r2SCAN+rVV10, with faces that a learned potential relaxed and DFT didn't gives arsenopyrite-type RuSbTe a formation energy of a 5 nm particle, from slabs that a learned potential relaxed and DFT didn't of -0.124 eV per atom.
r2SCAN, with faces that a learned potential relaxed and DFT didn't gives Chevrel-phase Mo<sub>3</sub>Te<sub>4</sub> a formation energy of a 5 nm particle, from slabs that a learned potential relaxed and DFT didn't of -0.188 eV per atom.
r2SCAN+U, with faces that a learned potential relaxed and DFT didn't predicts that tetragonal VMo<sub>2</sub>O<sub>6</sub> (P4<sub>2</sub>/mnm, tetragonal) has a formation energy of a 5 nm particle, from slabs that a learned potential relaxed and DFT didn't of -2.058 eV per atom.
r2SCAN, with faces that a learned potential relaxed and DFT didn't gives tetragonal ZrCd (P4/mmm, tetragonal) a formation energy of a 5 nm particle, from slabs that a learned potential relaxed and DFT didn't of 0.146 eV per atom.
r2SCAN+U, with faces that a learned potential relaxed and DFT didn't predicts that CaNiP2O7 (P-1, No. 2) has a formation energy of a 5 nm particle, from slabs that a learned potential relaxed and DFT didn't of -2.538 eV per atom.
r2SCAN, with faces that a learned potential relaxed and DFT didn't predicts that α-quartz SiO2 (P3221) (face: (0 0 1)) has a formation energy of a 5 nm particle, from slabs that a learned potential relaxed and DFT didn't of -2.864 eV per atom.
r2SCAN+U, with faces that a learned potential relaxed and DFT didn't gives monoclinic Mn<sub>5</sub>O<sub>8</sub> (C2/m, monoclinic) a formation energy of a 5 nm particle, from slabs that a learned potential relaxed and DFT didn't of -1.878 eV per atom.
r2SCAN+rVV10, with faces that a learned potential relaxed and DFT didn't gives orthorhombic Sr<sub>2</sub>GeSe<sub>4</sub> (Ama2, orthorhombic) a formation energy of a 5 nm particle, from slabs that a learned potential relaxed and DFT didn't of -1.389 eV per atom.
r2SCAN, with faces that a learned potential relaxed and DFT didn't predicts that orthorhombic ScHf<sub>3</sub>N (Pmn2<sub>1</sub>, orthorhombic) has a formation energy of a 5 nm particle, from slabs that a learned potential relaxed and DFT didn't of -0.503 eV per atom.
r2SCAN+rVV10, with faces that a learned potential relaxed and DFT didn't predicts that tetragonal BaLa<sub>5</sub>Se<sub>8</sub> (I-4, tetragonal) (face: (0 0 1)) has a formation energy of a 5 nm particle, from slabs that a learned potential relaxed and DFT didn't of -2.180 eV per atom.
r2SCAN+rVV10, with faces that a learned potential relaxed and DFT didn't gives tetragonal AgCd<sub>2</sub>AlSe<sub>4</sub> (I-42m, tetragonal) (face: (0 0 1)) a formation energy of a 5 nm particle, from slabs that a learned potential relaxed and DFT didn't of -0.608 eV per atom.
r2SCAN, with faces that a learned potential relaxed and DFT didn't predicts that C14 ZrAl2 (P63/mmc) has a formation energy of a 5 nm particle, from slabs that a learned potential relaxed and DFT didn't of -0.354 eV per atom.